amorphous InGaZnO4, Zn atom (bonded to 4 O at 1.89 to 2.06 Å) (the higher in coupling of 2 such), defect-free, quenched sample 4
functional: r2SCAN with semicore states
remark: such values missed their lab check; a learned potential made the glass
⁶⁷Zn quadrupolar coupling constant C_Q: -18.1 MHz